Calculated properties

BaCaPdO4 [P2/m, No. 10]
functional: HSE06
theoretical density: 5.015 g/cm³
mean nearest-neighbor separation: 2.167 angstrom
lattice parameter along the a axis: 5.713 angstrom
unit-cell parameter b: 3.267 angstrom
c lattice constant: 6.388 angstrom
interaxial angle β in the conventional cell: 105.0 degrees

ZrNb2Al2 [P4/mbm, No. 127]
functional: r²SCAN
theoretical density: 6.073 g/cm³
mean nearest-neighbor separation: 2.661 angstrom
lattice parameter along the a axis: 7.236 angstrom
c lattice constant: 3.457 angstrom
average Nb-site bond length (6 nearest neighbors): 2.756 angstrom